Computed values

Calculations on the (11-20) surface of barium vanadium fluoride (BaVF6) (R-3m, No. 166) (7.4 Å thick film) with DFT (PBEsol) yield a net moment of 0.12 μB/atom. With r2SCAN meta-GGA, we obtain for VMn2Zn (P4/mmm) (remark: doubtful) a net moment of 1.08 μB/atom. With r2SCAN-L, we obtain for FePtO3 (Cmmm) a net moment of 0.60 μB/atom. With r2SCAN+rVV10, we obtain for the (11-20) surface of lead tantalum ruthenium oxide (Pb2TaRuO6) (R-3, No. 148) (5.6 Å thick film) a net moment of 0.10 μB/atom.